{"formula": "SnRaLiNaSe4", "sg": "I-4", "xc": "DFT-r2SCAN", "volume per atom [Å^3/atom]": 29.5}